DFT results

DFT-PBEsol run on ordered PtGe0.25Si0.75 [Pmn21], +2.4% biaxial strain in the (010) plane finished: volume = 15.6 Å³ per atom